We ran GGA-PBE on BaAl(BO₃)(CO₃) in R3c and found that its net moment is 0.00 μB/atom.